DFT results

DFT (r2SCAN) run on Sc2ZrAl (space group I4/mmm) finished: average QTAIM atomic volume of Sc = 14.3 Å^3, average QTAIM atomic volume of Zr = 27.8 Å^3, average QTAIM atomic volume of Al = 29.4 Å^3